formula, space group, functional, remark, E − E(Pmmm) [meV atom⁻¹]
AgCuO2, "C2/m, monoclinic", rSCAN, doubtful: it includes the strain energy of another functional's geometry, 1.37